With r²SCAN+U, we obtain for Ba2CuMgMn2F14 in P-1 a C24 of -0.5 GPa, a C25 of -2.6 GPa, a C26 of 7.9 GPa, a C34 of -6.0 GPa, a C35 of -2.9 GPa and a C36 of 7.9 GPa.
Calculations on cubic TaMnCoAl in F-43m with r²SCAN yield a C11 of 418 GPa, a C12 of 133 GPa and a C44 of 148 GPa.
With r²SCAN, we obtain for tetragonal SrCuMg30O32 in P4/mmm a C11 of 276 GPa, a C12 of 108 GPa, a C13 of 94.6 GPa, a C33 of 312 GPa, a C44 of 143 GPa and a C66 of 138 GPa.
With r²SCAN, we obtain for tetragonal SmRu4Sn6 in I-42m a C11 of 217 GPa, a C12 of 78.7 GPa, a C13 of 88.6 GPa, a C33 of 227 GPa, a C44 of 66.0 GPa and a C66 of 52.8 GPa.
With r²SCAN, we obtain for MgZr5Al3 in P63/mcm a C11 of 191 GPa, a C12 of 77.4 GPa, a C13 of 42.5 GPa, a C33 of 204 GPa and a C44 of 61.3 GPa.
Calculations on monoclinic C8H7FO3 in C2 with r²SCAN+rVV10 yield a C46 of -0.8 GPa.
With r²SCAN, we obtain for orthorhombic ErPd2Si in Pnma a C11 of 196 GPa, a C12 of 116 GPa, a C13 of 108 GPa, a C22 of 248 GPa, a C23 of 95.5 GPa and a C33 of 199 GPa.
Calculations on orthorhombic BaCo2Ga2 in Fddd with r²SCAN yield a C44 of 31.9 GPa, a C55 of 29.3 GPa and a C66 of 11.2 GPa.
With r²SCAN, we obtain for rhombohedral MgTi2Fe8Ga in R3m a C11 of 228 GPa, a C12 of 59.0 GPa, a C13 of 49.6 GPa, a C33 of 238 GPa, a C44 of 75.4 GPa and a C14 of -13.4 GPa.
Calculations on monoclinic Sc3Zr2 in C2/c with r²SCAN yield a C44 of 39.5 GPa, a C55 of 37.7 GPa, a C66 of 37.1 GPa, a C15 of -4.2 GPa, a C25 of 1.7 GPa and a C35 of 3.7 GPa.
With r²SCAN+U, we obtain for triclinic VP2O7 in P-1 a C11 of 118 GPa, a C12 of 39.0 GPa, a C13 of 14.9 GPa, a C22 of 112 GPa, a C23 of 7.9 GPa and a C33 of 77.3 GPa.
With r²SCAN, we obtain for triclinic YMg2Co in P-1 a C11 of 96.5 GPa, a C12 of 30.9 GPa, a C13 of 19.5 GPa, a C22 of 87.2 GPa, a C23 of 32.8 GPa and a C33 of 90.0 GPa.